| crystal | case | method | remark | isotropic ³¹P hyperfine coupling constant [MHz] | ³¹P anisotropic hyperfine coupling constant b (A∥ = a + 2b) [MHz] |
|---|---|---|---|---|---|
| gallium monophosphide | Au-on-Ga substitution, charge -1, spin 1/2, about Cs symmetry, nucleus: P with 3 Ga at 2.31 to 2.35 Å and 1 Au at 2.40 Å, 3.85 Å from the atom with the most spin, mean of 2 alike | DFT-HSE06 | the isotropic part lacks core polarization | 55.6 | 30.0 |
| indium monophosphide | Au-on-In substitution, charge +1, spin 3/2, about Td symmetry, nucleus: P with 4 In at 2.56 Å, 10.54 Å from the atom with the most spin, mean of 12 alike | r2SCAN on HSE06 geometries | the ground state is unsure; the isotropic part lacks core polarization | 3.27 | 0.94 |